Calculated properties

With r2SCAN+rVV10, we obtain for TlBiF6 in R-3 a magnetic moment of 0.0 μ_B/atom. Calculations on ordered In1.5Al0.5O3 in R3 with r²SCAN yield an electron effective mass m* of 0.25 m_0.